DFT results

[hybrid DFT (HSE06)] O-vacancy defect near the interface of an amorphous HfO2 film on amorphous InGaZn4O7, 1.0 Å into the amorphous HfO2 from interface 1, at a site bonded to 2 Hf + 1 Zn (remark: one site in one model; one charge is only metastable; the defect moves or rebonds away from this site; not converged with the cell's size; a lower structure may be missing; this method missed its lab check): E(+2/0) − E_V, with E_V of amorphous InGaZn4O7 = 3.93 eV, (+2/0) charge transition level below the CBM of amorphous InGaZn4O7 = -1.46 eV, E(+2/0) − E_V, with E_V of amorphous HfO2 = 3.66 eV, (+2/0) charge transition level below the CBM of amorphous HfO2 = 1.89 eV
[HISS] O_i near the a-Al2O3/a-InGaZn4O7 interface, 0.3 Å into the amorphous Al2O3 from interface 2, bonded to 1 Al + 1 O at charge 0, bonded to 2 Al + 1 Ga at charge -2 (remark: one site in one model; not converged with the cell's size; the same calculation in HSE06 missed its lab check): E(0/-2) − E_V, with E_V of amorphous InGaZn4O7 = 2.23 eV